{"compound": "RbScC2S5O", "space_group": "P1, no. 1", "method": "mBEEF", "remark": "doubtful: it includes the strain energy of another functional's geometry", "formation energy referenced to the R-3 phases of RbScC2O6 and RbScC2S6 [meV per atom]": 9.777}